Calculated properties

r2SCAN+rVV10 gives a HgCdO2(111) slab (#58) a surface formation energy of 0.87 J/m^2.